GeS2 in Pa-3 / RPBE+D3 / density of states within about 0.4 eV of the Fermi energy 0.432 states/eV per atom / relative energy vs. the I-42d polymorph 379.9 meV atom⁻¹
PbO, free-standing 2D crystal / PBE / calculated band gap E_g 2.50 eV
Sn3Co3Si in Cm, (001)-plane biaxial strain: -1% / PET-OMAD-S (machine-learned potential) / energy relative to the unstrained structure 1.859 meV atom⁻¹ / average in-plane stress (tensile positive) -1.881 GPa
WMo3SSe7, sheet, -2% biaxial strain in its plane / PBE+SOC (remark: doubtful) / conduction band minimum below the vacuum level 3.81 eV